DFT results

compound  case  theory  remark  result
non-crystalline Ga-Zn oxide of metal composition Ga:Zn = 1:1  Zn atom (bonded to 4 O; 3.83 Å from the defect) at an O vacancy (charge 0; the missing O was bonded to 2 Ga and 2 Zn; nearest metals Ga at 1.4 Å, Ga at 1.6 Å, Zn at 2.3 Å, Zn at 2.8 Å and Zn at 2.9 Å)  HSE06 on r2SCAN geometries  such values missed their lab check; a learned potential made the glass  ⁶⁷Zn NMR quadrupolar coupling parameter C_Q -18.0 MHz
low-density a-InGaZnO4 (ρ = 4.75 g/cm³)  Zn atom (bonded to 4 O at 1.91 to 2.01 Å), quenched structure 7, no defects  r²SCAN  such values missed their lab check; a learned potential made the glass  ⁶⁷Zn NMR quadrupolar coupling parameter C_Q 15.7 MHz; EFG asymmetry parameter η 0.22
non-crystalline In-Zn oxide of metal composition In:Zn = 1:1  Zn atom (bonded to 4 O; 3.95 Å from the defect) at an O vacancy holding one H (charge +1; as H on metal; the missing O was bonded to 3 In and 1 Zn; nearest metals In at 2.0 Å, In at 2.3 Å, In at 2.5 Å, Zn at 2.6 Å and Zn at 2.6 Å)  HSE06 on r2SCAN geometries  such values missed their lab check; a learned potential made the glass  ⁶⁷Zn NMR quadrupolar coupling parameter C_Q 33.4 MHz
amorphous In-Ga-Zn oxide (In:Ga:Zn = 1:3:6)  Zn atom (bonded to 5 O; 3.41 Å from the defect) at an O vacancy (charge 0; the missing O was bonded to 1 Ga and 3 Zn; nearest metals Ga at 1.6 Å, Zn at 1.6 Å, Zn at 1.9 Å, Zn at 2.5 Å and Zn at 3.3 Å)  LAK on r2SCAN geometries  such values missed their lab check; a learned potential made the glass  ⁶⁷Zn NMR quadrupolar coupling parameter C_Q 15.6 MHz
non-crystalline In-Zn oxide of metal composition In:Zn = 1:2  Zn atom (bonded to 4 O at 1.93 to 2.04 Å), quenched structure 1, no defects  LAK on r2SCAN geometries  such values missed their lab check; a learned potential made the glass  ⁶⁷Zn NMR quadrupolar coupling parameter C_Q 32.7 MHz
amorphous In-Ga-Zn oxide (In:Ga:Zn = 2:1:1)  Zn atom (bonded to 4 O at 1.91 to 2.21 Å), defect-free, quenched sample 5  r²SCAN  such values missed their lab check; a learned potential made the glass  ⁶⁷Zn NMR quadrupolar coupling parameter C_Q 30.2 MHz; EFG asymmetry parameter η 0.10
amorphous In-Ga-Zn oxide (In:Ga:Zn = 5:1:6)  Zn atom (bonded to 5 O at 1.99 to 2.10 Å), defect-free, quenched sample 3  HSE06 on r2SCAN geometries  such values missed their lab check; a learned potential made the glass  ⁶⁷Zn NMR quadrupolar coupling parameter C_Q 23.0 MHz
non-crystalline In-Zn oxide of metal composition In:Zn = 1:5  Zn atom (bonded to 4 O; 3.02 Å from the defect) at interstitial H (charge -1; as H on metal; nearest metals Zn at 1.6 Å, Zn at 1.9 Å, Zn at 2.4 Å, Zn at 2.4 Å and Zn at 2.9 Å)  HSE06 on r2SCAN geometries  such values missed their lab check; a learned potential made the glass; usually not the lowest form at this charge  ⁶⁷Zn NMR quadrupolar coupling parameter C_Q 17.6 MHz
non-crystalline Ga-Zn oxide of metal composition Ga:Zn = 1:2  Zn atom (bonded to 4 O; 3.35 Å from the defect) at interstitial H (charge -1; as H on metal; nearest metals Zn at 1.6 Å, Zn at 1.8 Å, Zn at 2.8 Å, Zn at 3.2 Å and Ga at 3.3 Å)  HSE06 on r2SCAN geometries  such values missed their lab check; a learned potential made the glass; usually not the lowest form at this charge; includes a lasting rearrangement of the glass  ⁶⁷Zn NMR quadrupolar coupling parameter C_Q -20.7 MHz
amorphous In-Zn oxide (In:Zn = 1:3)  Zn atom (bonded to 4 O; 3.57 Å from the defect) at an O vacancy holding one H (charge -1; as H on metal; the missing O was bonded to 1 In and 3 Zn; nearest metals Zn at 2.0 Å, Zn at 2.1 Å, Zn at 2.4 Å, In at 2.5 Å and Zn at 3.1 Å)  r²SCAN  such values missed their lab check; a learned potential made the glass; it may ionize in a larger cell; metals trap two of the electrons, and in HSE06 such forms are almost never as stable as charge +1; includes a lasting rearrangement of the glass  ⁶⁷Zn NMR quadrupolar coupling parameter C_Q 42.0 MHz; EFG asymmetry parameter η 0.28
amorphous In-Ga-Zn oxide (In:Ga:Zn = 2:1:2)  Zn atom (bonded to 4 O; 3.86 Å from the defect) at an O vacancy (charge 0; the missing O was bonded to 3 In and 1 Ga; nearest metals Ga at 1.6 Å, In at 1.9 Å, In at 2.4 Å, In at 2.4 Å and Ga at 3.5 Å)  r²SCAN  such values missed their lab check; a learned potential made the glass  ⁶⁷Zn NMR quadrupolar coupling parameter C_Q 11.2 MHz; EFG asymmetry parameter η 0.50
non-crystalline Ga-Zn oxide of metal composition Ga:Zn = 5:1  Zn atom (bonded to 4 O; 3.52 Å from the defect) at an O vacancy (charge 0; the missing O was bonded to 3 Ga; nearest metals Ga at 1.4 Å, Ga at 1.5 Å, Ga at 2.1 Å, Ga at 3.2 Å and Ga at 3.3 Å)  HSE06 on r2SCAN geometries  such values missed their lab check; a learned potential made the glass; the sign means little, as η is near 1  ⁶⁷Zn NMR quadrupolar coupling parameter C_Q 21.2 MHz
amorphous In-Ga-Zn-O (In:Ga:Zn = 5:1:3)  Zn atom (bonded to 4 O; 2.56 Å from the defect) at interstitial H (charge -1; as a hydroxyl; nearest metals Zn at 2.6 Å, In at 2.6 Å, Zn at 3.0 Å, In at 3.0 Å and In at 3.2 Å)  r²SCAN  such values missed their lab check; a learned potential made the glass; it may ionize in a larger cell; metals trap two of the electrons, and in HSE06 such forms are almost never as stable as charge +1; includes a lasting rearrangement of the glass  ⁶⁷Zn NMR quadrupolar coupling parameter C_Q -13.2 MHz; EFG asymmetry parameter η 0.48
amorphous In-Ga-Zn-O (In:Ga:Zn = 2:1:3)  Zn atom (bonded to 4 O; 3.56 Å from the defect) at an O vacancy holding one H (charge +1; as H on metal; the missing O was bonded to 1 In and 2 Zn; nearest metals Zn at 2.0 Å, Zn at 2.2 Å, In at 2.5 Å, Zn at 3.0 Å and In at 3.1 Å)  LAK on r2SCAN geometries  such values missed their lab check; a learned potential made the glass  ⁶⁷Zn NMR quadrupolar coupling parameter C_Q 21.0 MHz
amorphous In-Ga-Zn-O (In:Ga:Zn = 1:3:2)  Zn atom (bonded to 4 O at 1.90 to 2.06 Å), quenched structure 5, no defects  LAK on r2SCAN geometries  such values missed their lab check; a learned potential made the glass  ⁶⁷Zn NMR quadrupolar coupling parameter C_Q -24.5 MHz
amorphous In-Ga-Zn-O (In:Ga:Zn = 3:1:2)  Zn atom (bonded to 3 O and 1 H; to 4 O without the defect; 1.92 Å from the defect) at an O vacancy holding two H (charge +2; as one H on metal and a hydroxyl; the missing O was bonded to 1 In, 1 Ga and 2 Zn; nearest metals Zn at 1.7 Å, Ga at 2.0 Å, Zn at 2.1 Å, In at 3.0 Å and Ga at 3.4 Å)  HSE06 on r2SCAN geometries  such values missed their lab check; a learned potential made the glass; includes a lasting rearrangement of the glass  ⁶⁷Zn NMR quadrupolar coupling parameter C_Q 26.9 MHz
amorphous In-Ga-Zn-O (In:Ga:Zn = 1:1:2)  Zn atom (bonded to 4 O; 2.52 Å from the defect) at interstitial H (charge -1; as H on metal; nearest metals Ga at 1.6 Å, Ga at 2.4 Å, In at 2.4 Å, Zn at 2.5 Å and Zn at 3.2 Å)  HSE06 on r2SCAN geometries  such values missed their lab check; a learned potential made the glass; usually not the lowest form at this charge  ⁶⁷Zn NMR quadrupolar coupling parameter C_Q -18.3 MHz
amorphous Ga-Zn oxide (Ga:Zn = 1:5)  Zn atom (bonded to 4 O at 1.93 to 2.11 Å) (the lower in coupling of 2 such), defect-free, quenched sample 1  LAK on r2SCAN geometries  such values missed their lab check; a learned potential made the glass  ⁶⁷Zn NMR quadrupolar coupling parameter C_Q -21.6 MHz
non-crystalline In-Zn oxide of metal composition In:Zn = 5:1  Zn atom (bonded to 5 O; 3.53 Å from the defect) at an O vacancy (charge 0; the missing O was bonded to 3 In; nearest metals In at 1.9 Å, In at 2.5 Å, In at 2.5 Å, In at 3.1 Å and In at 3.3 Å)  HSE06 on r2SCAN geometries  such values missed their lab check; a learned potential made the glass; it may ionize in a larger cell  ⁶⁷Zn NMR quadrupolar coupling parameter C_Q 32.3 MHz